Y4Co19Ir (P-6m2, no. 187) | r²SCAN | net magnetic moment μ: 1.31 μ_B/atom
CsIn(AsO4)F (Pna21, no. 33) | HSEsol | enthalpy of formation: -1.92 eV per atom
Cu3ZnO4 (Cm) | r²SCAN | ρ_calc: 6.04 g/cm3 | formation energy with respect to competing phases: 34 meV atom⁻¹ | cohesive energy E_c: 4.02 eV per atom
ZrRe4B5 (Cmcm, no. 63) | r²SCAN | average volume per atom: 10.5 Å³ per atom